Computed values

Task: estimate the WC result for Ti8V3CrIr4 in Pm-3m.
Answer: theoretical band gap 0.00 eV

Task: estimate the r²SCAN+rVV10 result for the Te(Br) defect in WOBr2I2 in #12 (on 1 of 10 sublattice sites).
Answer: lattice constant a 13.28 Å, lattice constant b 3.765 Å, lattice constant c 9.124 Å, mean distance from the doped site to its nearest neighbour 2.545 Å and change in volume per atom 0.388 %

Q: What does HSEsol give for GaAl2AsSb2(010) surface in #8 (4.2-Å-thick slab)?
A: The ionization energy is 5.64 eV.

Task: estimate the PBEsol result for the V(Na)× defect (8-fold site) in Na16Ba6N in #229 (pure-element reservoirs, 46-atom supercell).
Answer: formation energy 0.39 eV

Q: What does BLYP give for RhSbO4(010) surface in #14 (6.9-Å-thick slab)?
A: The electron affinity is 5.69 eV.

Q: What does HSE06 give for the (010) surface of CdHgSe2 in Cm (8.7 Å film)?
A: The mean distance to the nearest neighbour is 2.601 Å, the distance between the film's outermost nuclei is 7.022 Å and the shortest distance between two atoms is 2.589 Å.

Task: estimate the r²SCAN+rVV10 result for the Zr(V) defect in corundum-type vanadium(III) oxide (on 1 of 16 sublattice sites).
Answer: substitution energy -2.06 eV

Q: What does r2SCAN give for the (001) surface of CsLiPbSe2 in C2/m (9.8 Å film)?
A: The ionization energy is 3.92 eV.

Q: What does SOGGA give for HfNi6Si6 in #191 (remark: doubtful: it includes the strain energy of another functional's geometry)?
A: The formation energy is -0.71 eV per atom.

Q: What does optPBE-vdW give for ScCu5 in #216?
A: The density of states within about 0.4 eV of the Fermi level is 0.525 states/eV per atom.

Task: estimate the r²SCAN+SOC result for the Ge(Pd)× defect (site 3 of 3) in Sr2Pd4CuGe3 in #115 (30-atom supercell).
Answer: density of states within about 0.4 eV of the Fermi level 0.467 states/eV per atom

Task: estimate the PBEsol result for a film, in (111) orientation, of Rh3Ga (thickness ~13 Å, Pt replacing the outermost Ga atoms).
Answer: work function 5.40 eV

Q: What does HSE06 give for Ba2Pb6Se5S3 in I4/mmm?
A: The formation energy is -0.98 eV per atom.

Task: estimate the r2SCAN result for In2Sn(110) surface in #12 (8.4-Å-thick slab).
Answer: surface energy 0.27 J/m²

Q: What does PBEsol give for Li2MnBr4 in #38?
A: The net spin moment of the cell is 20 μB and the largest spin moment on one atom is 4.480 μB.

Task: estimate the r2SCAN result for a (110) film of ScTiCo2 (about 8 Å thick) (remark: doubtful).
Answer: work function 3.98 eV